First-principles data

Compound; Space group; System; Theory; Result
HfZrCuAl; No. 216; -; PBEsol; "density 8.451 g/cm3; mean NN distance 2.843 Å; lattice parameter along the a axis 6.567 Å; average of the 8 shortest interatomic distances from the Cu site 2.843 Å"
ZrTiSe₄; No. 10; (100)-plane biaxial strain: -1.5%; PBE+D3(BJ); "ΔE vs. the undeformed cell 4.388 meV per atom; mean in-plane normal stress in the tension-positive convention -2.008 GPa"
PtNi₂GeSi₂; No. 6; -; vdW-DF-cx; cell volume per atom 13 Å³ per atom
Cd₄MnSe₅; No. 160; P = 1 GPa; revPBE; total magnetic moment per atom 0.5 μB per atom